First-principles data

| Crystal | Space group | measured | Theory | Result |
|---|---|---|---|---|
| wurtzite GaP | P63mc | GaP (F-43m): shear modulus 56 GPa (polycrystal, 298 K), Young's modulus 142 GPa | PET-OMat-S (machine-learned potential) | Voigt–Reuss–Hill shear modulus 47.26 GPa; isotropic Young's modulus in the Voigt–Reuss–Hill (VRH) scheme 117.7 GPa; stiffness matrix element C11 144.6 GPa; stiffness matrix element C12 52.40 GPa; stiffness matrix element C13 30.84 GPa; stiffness matrix element C33 174.4 GPa |
| Ga4PN3 | P-43m | - | DFT-LDA | Voigt–Reuss–Hill shear modulus 85.08 GPa; isotropic Young's modulus in the Voigt–Reuss–Hill (VRH) scheme 216.2 GPa; stiffness matrix element C11 230.5 GPa; stiffness matrix element C12 120.5 GPa; stiffness matrix element C44 114.0 GPa; ν (Hill average) 0.271 |
| MgTe | F-43m | - | DFT (PBEsol) | Voigt–Reuss–Hill shear modulus 11.61 GPa; isotropic Young's modulus in the Voigt–Reuss–Hill (VRH) scheme 31.50 GPa; stiffness matrix element C11 45.79 GPa; stiffness matrix element C12 31.95 GPa; stiffness matrix element C44 16.42 GPa |
| CoAgTe4 | P21/c | - | PET-OMat-S (machine-learned potential) | Voigt–Reuss–Hill shear modulus 23.74 GPa; isotropic Young's modulus in the Voigt–Reuss–Hill (VRH) scheme 62.86 GPa; ν (Hill average) 0.324; polycrystalline longitudinal sound velocity 3.467 km/s; speed of sound (shear waves, polycrystal) 1.769 km/s; Debye temperature from elastic constants 202.6 K |
| ZrV2N3 | No. 12 | - | MACE-MPA-0 (machine-learned potential) | Voigt–Reuss–Hill shear modulus 85.99 GPa; isotropic Young's modulus in the Voigt–Reuss–Hill (VRH) scheme 226.5 GPa; ν (Hill average) 0.317; polycrystalline longitudinal sound velocity 7.064 km/s; speed of sound (shear waves, polycrystal) 3.657 km/s; Debye temperature from elastic constants 563.5 K |
| Ge3C | No. 115 | - | GFN1-xTB (tight binding) | Voigt–Reuss–Hill shear modulus 49.30 GPa; isotropic Young's modulus in the Voigt–Reuss–Hill (VRH) scheme 126.7 GPa; stiffness matrix element C11 179.9 GPa; stiffness matrix element C12 51.35 GPa; stiffness matrix element C13 67.88 GPa; stiffness matrix element C33 150.1 GPa |
| Sr2CuTeO6 | I4/m | - | SevenNet-0 (machine-learned potential) | Voigt–Reuss–Hill shear modulus 28.18 GPa; isotropic Young's modulus in the Voigt–Reuss–Hill (VRH) scheme 77.81 GPa; stiffness matrix element C11 191.5 GPa; stiffness matrix element C12 76.46 GPa; stiffness matrix element C13 83.56 GPa; stiffness matrix element C33 125.4 GPa |
| Ba2HgFeS4 | No. 123 | - | SevenNet-l3i5 (machine-learned potential) | Voigt–Reuss–Hill shear modulus 11.95 GPa; isotropic Young's modulus in the Voigt–Reuss–Hill (VRH) scheme 32.62 GPa; stiffness matrix element C11 60.23 GPa; stiffness matrix element C12 32.38 GPa; stiffness matrix element C13 24.80 GPa; stiffness matrix element C33 79.07 GPa |